NiGaF₅ in Immm
functional: r2SCAN+U
mean atomic volume: 12.3 Å³/atom

Hf₃W₂Tc₄Zn in R3m
functional: DFT-r2SCAN
mean atomic volume: 16.9 Å³/atom

ordered Na₀.₅Li₁.₅HgO₂ in Pm, (010) slab
functional: DFT-r2SCAN
specific surface energy: 0.45 J m-2

Fe₄Be₃Si in I4/mcm, (105) slab
functional: DFT-PBEsol
specific surface energy: 2.88 J m-2

NaAgSc₂Se₄ in R3̄m
functional: DFT-r2SCAN
E_form: -1.54 eV per atom

LaAl4Si3 in R-3m
functional: DFT-r2SCAN
net magnetization: 0.00 μ_B/atom

K₄Na₂Co₂O₅ in P4₂/mnm
functional: r2SCAN+U
maximum on-site magnetic moment: 2.33 μ_B
magnetization: 0.00 T
min(E_non-FM) − E_FM: -72 meV per magnetic atom

BaIr₂O₅ in P1̄
functional: DFT-r2SCAN
mean atomic volume: 13.2 Å³/atom